formula; space group; method; result
SiWO5; C2/c; HSE06; average distance between W and its 6 nearest neighbours 1.893 Å
ordered Mo0.5W0.5Se3; #12; r2SCAN; "average distance between W and its 6 nearest neighbours 2.481 Å; average distance between Mo and its 6 nearest neighbours 2.488 Å"